formula; system; method; Hirshfeld charge on the S atom [e]; Hirshfeld charge on each ethylmethylamido ligand [e]
gaseous S(NEtMe)2; name: bis(ethylmethylamido)sulfur; ωB97X-D3(BJ); 0.07; -0.03